1. O-vacancy complex with 2 N in place of 2 neighboring O, near the interface between amorphous HfO2 and the amorphous InGa3Zn2O8 beneath it, distance from interface 1 into the amorphous InGa3Zn2O8: 0.7 Å: r2SCAN (remark: one site in one model; a metastable level in HSE06; the glass itself may hold the carrier; the defect moves or rebonds away from this site; includes a wider rearrangement of the stack; the same calculation in HSE06 missed its lab check) (+2/+1) charge transition level above the VBM of amorphous InGa3Zn2O8 1.41 eV, (+1/0) charge transition level above the VBM of amorphous InGa3Zn2O8 1.18 eV
2. O vacancy with added N near the amorphous Al2O3/amorphous InGa3Zn2O8 interface, distance from interface 2 into the amorphous InGa3Zn2O8: 0.8 Å: HSE06 (remark: one site in one model; a metastable level; the glass itself may hold the carrier; this method missed its lab check) (+1/0) charge transition level above the VBM of amorphous InGa3Zn2O8 2.39 eV, (0/-1) charge transition level above the VBM of amorphous InGa3Zn2O8 2.34 eV